r2SCAN run on bcc W(001)/O (3.3 atoms/nm²)/bcc W(001) interface, bottom layer named first, in-plane close-packed directions parallel (remark: an idealized interface) finished: σ_Bader(O) = -4.1 e/nm²
r²SCAN+rVV10 run on NiO (100) surface, no adsorbates, etch step SOCl2(g) → Cl (on 1 Ni) + SOCl (on 2 Ni and 1 O), with the surface's Ni-O parted (SOCl2 breaking its S-Cl bond), in-plane supercell area: 1.38 nm2 (remark: not checked against measurements; no Hubbard U; the path starts from an adduct; the saddle covers only a later part of the step; the saddle may be that of another motion) finished: barrier height measured from the initial state of the reaction path = 0.71 eV, relative energy of the transition state, with the separated reactants as zero = -1.38 eV
PBEsol run on cubic TiN in Fm3̄m, cubic, N adatom on the (100) surface, (501) vicinal slab (unreconstructed, steps ∥ [010], terrace width 10.5 Å), mid-terrace N, one N per 8.4 Å step length, bonds: 1×N (terrace), 2×Ti (terrace) (remark: converged only to about 0.04 eV) finished: change in work function (Φ − Φ_clean) = 0.42 eV
HSE06-D3(BJ)//r²SCAN+rVV10 run on fluorine-passivated Si(100)-2×1 surface with one fluorine atom on each dimer atom, etch step (*Si)2(*SiF)SiF → the surface without it + SiF2(g) (SiF2 leaving, with its neighbour's F; doped with As; As in place of a subsurface Si, two bonds from the site), lateral cell size: 1.18 nm² (remark: r2SCAN+rVV10 missed its lab check on barriers; a state is metallic, and so sensitive to the k-mesh; for the first to leave a perfect terrace; for very heavy doping, and the dopant's effect is uncertain by about 0.1 eV; its electronic state is in doubt; the saddle may be that of another motion) finished: ΔE‡ = 4.02 eV, activation energy Ea of the reverse reaction from an intermediate = 0.97 eV, overall energy barrier (largest increase from any state to a subsequent one, including desorption) = 4.30 eV